Simulation summary

Crystal, System, Method, Remark, Result
amorphous Al2O3 with 7.2×10¹⁴ OH/cm², "reaction O-H* + WCl5 → O-WCl4* + HCl at a full inhibitor layer of aniline (bound by aniline + OH* → C6H6N* + H2O; 4.5 per nm²), less one molecule per cell,, 10 Pa gas pressure, 1.11 nm² cell", transition-state theory on optB88-vdW//r2SCAN+rVV10, "not checked against measurements; a surface atom is drawn up, over an unknown barrier; an unconfirmed saddle; one patch of a glass that a learned potential made; the slab has a lower form; with estimated vibrations", "log10 of the net rate per site in s⁻¹, ignoring competing reactions (250 °C) -10.6; log10 of the net rate per site in s⁻¹, ignoring competing reactions (400 °C) -8.4; log10 of the net rate per site in s⁻¹, ignoring competing reactions (550 °C) -6.9"
"methylated amorphous SiO2 (a model of SiOCH), with 2.8 Si-CH3 and 1.4 OH per nm²", "reaction C5H9O2* + H2 → tBuCOOH + H* at a full inhibitor layer of pivalic acid (bound by tBuCOOH + OH* → C5H9O2* + H2O; 0.7 per nm²), 1.45 nm² cell, gas at 10 Pa", transition-state theory on optB88-vdW//r2SCAN+rVV10, r2SCAN+rVV10 missed its lab check on layers' densities and losses; one patch of a glass that a learned potential made; the slab may have a lower form, "log10 of the net rate per site in s⁻¹, ignoring competing reactions (150 °C) -18.8; log10 of the net rate per site in s⁻¹, ignoring competing reactions (250 °C) -14.8; log10 of the net rate per site in s⁻¹, ignoring competing reactions (350 °C) -12.1; log10 of the net rate per site in s⁻¹, ignoring competing reactions (450 °C) -10.1"
amorphous Si3N4 with 4.3 NH2 and 4.3 NH per 100 Å² of surface, "reaction N-H* + AlMe3 → N-AlMe2* + CH4 (AlMe3 = trimethylaluminium), 10 Pa gas pressure, 1.16 nm² cell", transition-state theory on ωB97M-V//r2SCAN+rVV10, r2SCAN+rVV10 missed its lab check on sticking probabilities; its edge-sharing tetrahedra may be unusually reactive; one patch of a glass that a learned potential made; the slab has a lower form, "log10 of the net rate per site in s⁻¹, ignoring competing reactions (150 °C) -0.5; log10 of the net rate per site in s⁻¹, ignoring competing reactions (250 °C) 1.9; log10 of the net rate per site in s⁻¹, ignoring competing reactions (350 °C) 1.6; log10 of the net rate per site in s⁻¹, ignoring competing reactions (450 °C) 1.1"
clean Ru(0001), "reaction Ru(chd)(CO)3 → C9H7O3Ru* + H* (by C-H scission; Ru(chd)(CO)3 = tricarbonyl(1,3-cyclohexadiene)ruthenium) at a full inhibitor layer of pyridine (bound by pyridine → pyridine*; 2.5 per nm²), 10 Pa gas pressure, 1.57 nm² cell", transition-state theory on r2SCAN+rVV10, "not checked against measurements; no path to this product was searched; the inhibitors move aside, over an unknown barrier; with estimated vibrations", "log10 of the net rate per site in s⁻¹, ignoring competing reactions (150 °C) -14.6; log10 of the net rate per site in s⁻¹, ignoring competing reactions (250 °C) -12.6; log10 of the net rate per site in s⁻¹, ignoring competing reactions (350 °C) -11.2"
amorphous HfO2 with 6.7×10¹⁴ OH/cm², "reaction C3H9Si* + H2O → C3H10OSi + H* at a full inhibitor layer of methoxytrimethylsilane (bound by SiMe3(OMe) + H* → SiC3H9* + CH4O; 2.5 per nm²), 10 Pa gas pressure, 1.19 nm² cell", transition-state theory on optB88-vdW//r2SCAN+rVV10, r2SCAN+rVV10 missed its lab check on layers' densities and losses; one patch of a glass that a learned potential made; with estimated vibrations, "log10 of the net rate per site in s⁻¹, ignoring competing reactions (150 °C) -13.9; log10 of the net rate per site in s⁻¹, ignoring competing reactions (250 °C) -11.2; log10 of the net rate per site in s⁻¹, ignoring competing reactions (350 °C) -9.3; log10 of the net rate per site in s⁻¹, ignoring competing reactions (450 °C) -7.9"
bare TiN(100), "reaction Ru(tmm)(CO)3 → Ru(tmm)(CO)2* + CO* (Ru(tmm)(CO)3 = tricarbonyl(trimethylenemethane)ruthenium) at a full inhibitor layer of hexafluoroacetylacetone (enol) (bound by Hhfac → C5HO2F6* + ½ H2; 2.8 per nm²), 1.78 nm² cell, gas at 10 Pa", transition-state theory on optB88-vdW//r2SCAN+rVV10, "not checked against measurements; from a constrained structure, not a true saddle; its electronic state is in doubt; the final products' energy is unknown; with estimated vibrations", "log10 of the net rate per site in s⁻¹, ignoring competing reactions (150 °C) -42.1; log10 of the net rate per site in s⁻¹, ignoring competing reactions (250 °C) -34.5; log10 of the net rate per site in s⁻¹, ignoring competing reactions (350 °C) -29.3"
clean W(110), "reaction Hf(OiPr)4 → Hf(OiPr)3* + OiPr* (Hf(OiPr)4 = tetraisopropoxohafnium) at a full inhibitor layer of acetic acid (bound by AcOH → C2H3O2* + ½ H2; 7.4 per nm²), 10 Pa gas pressure, 1.48 nm² cell", transition-state theory on rev-vdW-DF2//r2SCAN+rVV10, "not checked against measurements; from a constrained structure, not a true saddle; the final products' energy is unknown; with estimated vibrations", "log10 of the net rate per site in s⁻¹, ignoring competing reactions (150 °C) -104.2; log10 of the net rate per site in s⁻¹, ignoring competing reactions (250 °C) -85.4; log10 of the net rate per site in s⁻¹, ignoring competing reactions (350 °C) -72.6"